Computed values

PbAl2 [I4/mmm] by DFT-PBE → ΔE_f 0.23 eV per atom